GGA-PBEsol gives Sr3Ir4Ge4 in I-43m a phonon-limited resistivity at 300 K along the best direction of 130.85 μΩ cm, a ratio of the highest to the lowest resistivity by direction of 1.00, a phonon-limited resistivity at 77 K by Ziman's formula of 23.42 μΩ cm, a rise of the phonon-limited resistivity with temperature at 300 K of 0.35 % per K, a Drude lifetime of the electrons at 300 K of 7.4 fs and a plasma energy in PBEsol of 2.25 eV.
r²SCAN predicts that CeRuPN in P4/nmm has a phonon-limited resistivity at 300 K along the best direction of 25.04 μΩ cm.
GGA-PBEsol predicts that LuAu2 in I4/mmm has a phonon-limited resistivity at 300 K along the best direction of 7.22 μΩ cm, a ratio of the highest to the lowest resistivity by direction of 1.16, a phonon-limited resistivity at 77 K by Ziman's formula of 1.67 μΩ cm, a rise of the phonon-limited resistivity with temperature at 300 K of 0.34 % per K, a Drude lifetime of the electrons at 300 K of 22.9 fs and a plasma energy in PBEsol of 5.19 eV.
GGA-PBEsol predicts that B32 LiZn has a phonon-limited resistivity at 300 K along the best direction of 7.25 μΩ cm, a ratio of the highest to the lowest resistivity by direction of 1.00, a phonon-limited resistivity at 77 K by Ziman's formula of 1.05 μΩ cm, a rise of the phonon-limited resistivity with temperature at 300 K of 0.38 % per K, a Drude lifetime of the electrons at 300 K of 10.7 fs and a plasma energy in PBEsol of 7.94 eV.
GGA-PBEsol gives LaIn3 in Pm-3m a phonon-limited resistivity at 300 K along the best direction of 16.00 μΩ cm, a ratio of the highest to the lowest resistivity by direction of 1.00 and a resistivity at 300 K of a square wire 8 nm wide of 31.8 μΩ cm.
r²SCAN gives Ni3In2Ga in P6/mmm a phonon-limited resistivity at 300 K along the best direction of 3.07 μΩ cm, a ratio of the highest to the lowest resistivity by direction of 8.50, a phonon-limited resistivity at 77 K by Ziman's formula in r2SCAN of 1.13 μΩ cm, a rise of the phonon-limited resistivity with temperature at 300 K in r2SCAN of 0.36 % per K, a Drude lifetime of the electrons at 300 K in r2SCAN of 24.3 fs and a plasma energy in r2SCAN of 5.19 eV.
r²SCAN gives LiPdH in P4/mmm a phonon-limited resistivity at 300 K along the best direction of 8.31 μΩ cm, a ratio of the highest to the lowest resistivity by direction of 1.49, a phonon-limited resistivity at 77 K by Ziman's formula in r2SCAN of 0.76 μΩ cm, a rise of the phonon-limited resistivity with temperature at 300 K in r2SCAN of 0.504 % per K, a Drude lifetime of the electrons at 300 K in r2SCAN of 13.3 fs and a plasma energy in r2SCAN of 5.87 eV.
GGA-PBEsol gives Li2MgAl in F-43m a phonon-limited resistivity at 300 K along the best direction of 7.93 μΩ cm, a ratio of the highest to the lowest resistivity by direction of 1.00, a resistivity at 300 K of a square wire 8 nm wide of 21.4 μΩ cm and a product of density and phonon-limited resistivity at 300 K of 11.8 μΩ cm g/cm³.
GGA-PBEsol gives Hf2TcPd in Fm-3m a phonon-limited resistivity at 300 K along the best direction of 13.71 μΩ cm, a ratio of the highest to the lowest resistivity by direction of 1.00, a phonon-limited resistivity at 77 K by Ziman's formula of 2.35 μΩ cm, a rise of the phonon-limited resistivity with temperature at 300 K of 0.35 % per K, a Drude lifetime of the electrons at 300 K of 12.0 fs and a plasma energy in PBEsol of 5.46 eV.
GGA-PBEsol gives ZnTi3N2 in P-3m1 a phonon-limited resistivity at 300 K along the best direction of 35.81 μΩ cm, a ratio of the highest to the lowest resistivity by direction of 1.05, a phonon-limited resistivity at 77 K by Ziman's formula of 3.36 μΩ cm, a rise of the phonon-limited resistivity with temperature at 300 K of 0.44 % per K, a Drude lifetime of the electrons at 300 K of 13.8 fs and a plasma energy in PBEsol of 3.10 eV.
GGA-PBEsol predicts that Fe2CoRh in Fm-3m has a phonon-limited resistivity at 300 K along the best direction of 3.92 μΩ cm, a mean spin polarisation of a current that phonons alone scatter of 94 %, a size of the mean spin polarisation of a current that phonons alone scatter of 94 % and a largest spin polarisation along any direction of a current that phonons alone scatter of 94 %.
GGA-PBEsol gives KCu2S2 in I4/mmm a phonon-limited resistivity at 300 K along the best direction of 33.30 μΩ cm, a ratio of the highest to the lowest resistivity by direction of 5.27, a phonon-limited resistivity at 77 K by Ziman's formula of 7.34 μΩ cm, a rise of the phonon-limited resistivity with temperature at 300 K of 0.37 % per K, a Drude lifetime of the electrons at 300 K of 15.4 fs and a plasma energy in PBEsol of 2.64 eV.
GGA-PBEsol predicts that Li2PdF in R-3m has a phonon-limited resistivity at 300 K along the best direction of 3.98 μΩ cm, a ratio of the highest to the lowest resistivity by direction of 46.16, a phonon-limited resistivity at 77 K by Ziman's formula of 0.89 μΩ cm, a rise of the phonon-limited resistivity with temperature at 300 K of 0.37 % per K, a Drude lifetime of the electrons at 300 K of 34.5 fs and a plasma energy in PBEsol of 4.90 eV.
r²SCAN predicts that Ti2TcRu in P4/mmm has a phonon-limited resistivity at 300 K along the best direction of 11.98 μΩ cm, a ratio of the highest to the lowest resistivity by direction of 1.66, a phonon-limited resistivity at 77 K by Ziman's formula in r2SCAN of 1.58 μΩ cm, a rise of the phonon-limited resistivity with temperature at 300 K in r2SCAN of 0.381 % per K, a Drude lifetime of the electrons at 300 K in r2SCAN of 12.4 fs and a plasma energy in r2SCAN of 5.35 eV.
GGA-PBEsol predicts that WC-type molybdenum mononitride in P-6m2 has a phonon-limited resistivity at 300 K along the best direction of 15.57 μΩ cm, a ratio of the highest to the lowest resistivity by direction of 1.27, a phonon-limited resistivity at 77 K by Ziman's formula of 1.45 μΩ cm, a rise of the phonon-limited resistivity with temperature at 300 K of 0.43 % per K, a Drude lifetime of the electrons at 300 K of 4.4 fs and a plasma energy in PBEsol of 7.84 eV.
GGA-PBEsol predicts that MoCoNi2 in I4/mmm has a phonon-limited resistivity at 300 K along the best direction of 19.64 μΩ cm, a ratio of the highest to the lowest resistivity by direction of 2.08, a phonon-limited resistivity at 77 K by Ziman's formula of 2.65 μΩ cm, a rise of the phonon-limited resistivity with temperature at 300 K of 0.38 % per K, a Drude lifetime of the electrons at 300 K of 10.9 fs and a plasma energy in PBEsol of 4.35 eV.
GGA-PBEsol gives B20 PtAl a phonon-limited resistivity at 300 K along the best direction of 24.77 μΩ cm, a ratio of the highest to the lowest resistivity by direction of 1.00, a phonon-limited resistivity at 77 K by Ziman's formula of 4.32 μΩ cm, a rise of the phonon-limited resistivity with temperature at 300 K of 0.36 % per K, a Drude lifetime of the electrons at 300 K of 25.6 fs and a plasma energy in PBEsol of 2.78 eV.
r²SCAN gives BaPtAs in P-6m2 a phonon-limited resistivity at 300 K along the best direction of 37.58 μΩ cm, a ratio of the highest to the lowest resistivity by direction of 15.77, a phonon-limited resistivity at 77 K by Ziman's formula in r2SCAN of 11.92 μΩ cm, a rise of the phonon-limited resistivity with temperature at 300 K in r2SCAN of 0.34 % per K, a Drude lifetime of the electrons at 300 K in r2SCAN of 4.6 fs and a plasma energy in r2SCAN of 4.41 eV.
GGA-PBEsol predicts that La5ThAl2 in Amm2 has a phonon-limited resistivity at 300 K along the best direction of 174.92 μΩ cm, a ratio of the highest to the lowest resistivity by direction of 2.13, a phonon-limited resistivity at 77 K by Ziman's formula of 56.01 μΩ cm, a rise of the phonon-limited resistivity with temperature at 300 K of 0.34 % per K, a Drude lifetime of the electrons at 300 K of 2.2 fs and a plasma energy in PBEsol of 3.05 eV.
GGA-PBEsol gives LuScIr2 in Fm-3m a phonon-limited resistivity at 300 K along the best direction of 4.20 μΩ cm, a ratio of the highest to the lowest resistivity by direction of 1.00, a phonon-limited resistivity at 77 K by Ziman's formula of 0.78 μΩ cm, a rise of the phonon-limited resistivity with temperature at 300 K of 0.356 % per K, a Drude lifetime of the electrons at 300 K of 76.3 fs and a plasma energy in PBEsol of 3.91 eV.
GGA-PBEsol predicts that KSr2Cu in P-3m1 has a phonon-limited resistivity at 300 K along the best direction of 12.29 μΩ cm, a ratio of the highest to the lowest resistivity by direction of 1.40, a phonon-limited resistivity at 77 K by Ziman's formula of 3.22 μΩ cm, a rise of the phonon-limited resistivity with temperature at 300 K of 0.34 % per K, a Drude lifetime of the electrons at 300 K of 34.0 fs and a plasma energy in PBEsol of 3.08 eV.
GGA-PBEsol predicts that LiPt2 in Fd-3m has a phonon-limited resistivity at 300 K along the best direction of 14.94 μΩ cm, a ratio of the highest to the lowest resistivity by direction of 1.00, a phonon-limited resistivity at 77 K by Ziman's formula of 3.05 μΩ cm, a rise of the phonon-limited resistivity with temperature at 300 K of 0.35 % per K, a Drude lifetime of the electrons at 300 K of 10.5 fs and a plasma energy in PBEsol of 5.58 eV.
GGA-PBEsol gives Nb2MoAu2 in I4/mmm a phonon-limited resistivity at 300 K along the best direction of 22.78 μΩ cm, a ratio of the highest to the lowest resistivity by direction of 1.64, a phonon-limited resistivity at 77 K by Ziman's formula of 4.85 μΩ cm, a rise of the phonon-limited resistivity with temperature at 300 K of 0.36 % per K, a Drude lifetime of the electrons at 300 K of 11.5 fs and a plasma energy in PBEsol of 3.72 eV.
r²SCAN gives Zr2SnH in I4/mcm a phonon-limited resistivity at 300 K along the best direction of 21.12 μΩ cm.